Formula  Symmetry  Method  Result  measured
Be1 Po1 Te3 Zn3  R3m, no. 160  r2SCAN+rVV10  crystallographic density D_x 6.04 g/cc; E_hull (compound itself excluded from the hull) 30 meV/atom; cohesive energy E_c 2.78 eV per atom  -
Ga1 Pb1 Pt4 Y2  P-3m1, no. 164  DFT (PBEsol)  crystallographic density D_x 13.16 g/cc; electronic DOS g(E_F) 0.56 per eV per atom  -
B2 Si2 Ti3  P-6m2, no. 187  r2SCAN meta-GGA  crystallographic density D_x 4.23 g/cc; cohesive energy E_c 5.87 eV per atom; electronic DOS g(E_F) 0.324 per eV per atom  -
Hf2 Hg1  P6_3/mmc, no. 194  r2SCAN meta-GGA  crystallographic density D_x 14.05 g/cc; E_hull (compound itself excluded from the hull) 129 meV/atom; cohesive energy E_c 4.43 eV per atom; electronic DOS g(E_F) 0.71 per eV per atom  -
HfNb3Mn4Fe2Si2  Cm  r2SCAN meta-GGA  crystallographic density D_x 8.47 g/cc; E_hull (compound itself excluded from the hull) 24 meV/atom; cohesive energy E_c 5.13 eV per atom; electronic DOS g(E_F) 0.70 per eV per atom  -
GaAlO2  R-3m  r2SCAN meta-GGA  crystallographic density D_x 5.19 g/cc; E_hull (compound itself excluded from the hull) 97 meV/atom; cohesive energy E_c 5.44 eV per atom; electronic DOS g(E_F) 0.01 per eV per atom  -
Al1 Nd1 O12 Pb3 Ti3  R3c, no. 161  r2SCAN meta-GGA  crystallographic density D_x 7.92 g/cc; E_hull (compound itself excluded from the hull) 43 meV/atom  -
H6 K2 Li1 Lu1  Fm-3m, no. 225  r2SCAN meta-GGA  crystallographic density D_x 2.97 g/cc; E_hull (compound itself excluded from the hull) 99 meV/atom; cohesive energy E_c 2.55 eV per atom  -
Mg1 Pt3 Sn5  Imm2, no. 44  r2SCAN meta-GGA  crystallographic density D_x 10.14 g/cc; E_hull (compound itself excluded from the hull) 6 meV/atom; cohesive energy E_c 4.47 eV per atom; electronic DOS g(E_F) 0.30 per eV per atom  -
TcAs23Te24Se23Br  P1  r2SCAN+rVV10  crystallographic density D_x 5.42 g/cc; cohesive energy E_c 2.83 eV per atom  -
covellite CuS  -  r2SCAN meta-GGA  crystallographic density D_x 4.74 g/cc; E_hull (compound itself excluded from the hull) 8 meV/atom; cohesive energy E_c 3.70 eV per atom; electronic DOS g(E_F) 0.28 per eV per atom  density = 4.6 g/cm³ (covellite), cohesive energy = 670.2 kJ/mol (298.15 K, atomisation enthalpy at 298 K)
S7 Sc37 Si30  Cmmm, no. 65  r2SCAN meta-GGA  crystallographic density D_x 3.39 g/cc; E_hull (compound itself excluded from the hull) 2 meV/atom; cohesive energy E_c 5.29 eV per atom; electronic DOS g(E_F) 0.44 per eV per atom  -
In2 Nb1 O6 Ta1  Imm2, no. 44  r2SCAN meta-GGA  crystallographic density D_x 6.68 g/cc; E_hull (compound itself excluded from the hull) 59 meV/atom; cohesive energy E_c 5.99 eV per atom  -
Ho1 O4 Pa1  I4_1/amd, no. 141  HSE06 hybrid DFT  crystallographic density D_x 10.10 g/cc; E_hull (compound itself excluded from the hull) -149 meV/atom  -
Fr1 Nb3 O6  R-3, no. 148  r2SCAN+rVV10  crystallographic density D_x 5.74 g/cc; E_hull (compound itself excluded from the hull) 77 meV/atom  -
Ge4 Ir1 Pt3  P2_1/m, no. 11  r2SCAN meta-GGA  crystallographic density D_x 13.74 g/cc; E_hull (compound itself excluded from the hull) 0 meV/atom; cohesive energy E_c 5.42 eV per atom; electronic DOS g(E_F) 0.25 per eV per atom  -
SrNiP2O7  P21/c  r2SCAN+U  crystallographic density D_x 3.85 g/cc; E_hull (compound itself excluded from the hull) 3 meV/atom  -
Ag15 Al7 Ga8 Se32 Sr1 Zn1  P-4, no. 81  HSEsol  crystallographic density D_x 5.36 g/cc; E_hull (compound itself excluded from the hull) 35 meV/atom  -
B4 Co3 Cu1 Lu2  P-4m2, no. 115  r2SCAN meta-GGA  crystallographic density D_x 9.64 g/cc; cohesive energy E_c 5.57 eV per atom; electronic DOS g(E_F) 0.393 per eV per atom  -
Ca1 O5 P1 V1  C2/c, no. 15  r2SCAN+U  crystallographic density D_x 3.66 g/cc; E_hull (compound itself excluded from the hull) 13 meV/atom  -
Ga1 Ni7  Fm-3m, no. 225  r2SCAN meta-GGA  crystallographic density D_x 9.23 g/cc; E_hull (compound itself excluded from the hull) 17 meV/atom; cohesive energy E_c 4.55 eV per atom; electronic DOS g(E_F) 1.05 per eV per atom  -
Al1 N4 Na1 Zr2  Cmcm, no. 63  r2SCAN+rVV10  crystallographic density D_x 4.67 g/cc; E_hull (compound itself excluded from the hull) 132 meV/atom; cohesive energy E_c 6.03 eV per atom  -
Gd1 Ge30 In1 Se8 Te24  Cm, no. 8  r2SCAN+rVV10  crystallographic density D_x 5.97 g/cc; E_hull (compound itself excluded from the hull) 76 meV/atom; cohesive energy E_c 3.42 eV per atom; electronic DOS g(E_F) 0.02 per eV per atom  -
HfSnCl2F4  Cm  optB86b-vdW  crystallographic density D_x 4.75 g/cc; E_hull (compound itself excluded from the hull) 120 meV/atom  -